1. rutile titania(110) slab, 12.9 Å thick: GGA-PBEsol (remark: doubtful: it includes the strain energy of another functional's geometry) E_surf 0.5 J/m^2; vs experiment: TiO2 (rutile, P42/mnm): mean surface energy = 2.2 J/m² (anhydrous surface)
2. LuRuB4 (space group Pbam), (010) surface, 17.1 Å film: r²SCAN density of states within about 0.2 eV of the Fermi energy 0.214 states/eV per atom
3. tin platinum sulfide SnPtS4 (space group C2/m, monoclinic), sheet, 1L: PBE+D3(BJ) conduction band minimum below the vacuum level 4.8 eV
4. tetragonal lanthanum oxychloride(101) slab (space group P4/nmm, tetragonal), 14.2 Å thick: HSE06+D3(BJ)-ATM calculated bandgap energy 5.5 eV
5. Tl3Br2I(11-20) slab (space group P-6m2, hexagonal), 6.8 Å thick: GGA-PBEsol E_surf 0.2 J/m^2
6. Hf2SSe3 (space group Pm, monoclinic), sheet, N = 3 layers: r2SCAN+rVV10 (remark: doubtful) ionization potential 6.0 eV
7. wurtzite cadmium telluride(10-10) slab (space group P6_3mc, hexagonal), 16.2 Å thick: GGA-PBE average nearest-neighbor distance 2.832 angstrom, slab thickness between the outermost nuclei 14.03 angstrom, min. internuclear distance 2.747 angstrom
8. Li2PdGa intermetallic (space group F-43m, cubic): GGA-PBE formation enthalpy -0.5 eV/atom
9. θ-CuGa2, neutral gallium self-interstitial, 24-atom supercell, Ga-rich conditions: PET-OMAD-S (machine-learned potential) formation energy 1.7 eV
10. AuAg (space group R-3m), (11-20) surface, 5.9 Å film: PW91 (remark: doubtful) density of states within about 0.2 eV of the Fermi energy 0.409 states/eV per atom
11. Sr3Zn4Sb4 (space group Immm): GGA-PBEsol atomic volume 25 Å³ per atom
12. SnSiC2 (space group P63mc), (11-20) surface, 6.7 Å film: RPBE conduction band minimum below the vacuum level 4.2 eV